At the GGA-PBEsol level, La3Y3ScSe8 (lanthanum yttrium scandium selenide) (R-3m) shows a D(E) averaged from about 0.4 eV below to about 0.4 eV above E_F of 0.502 states/eV per atom.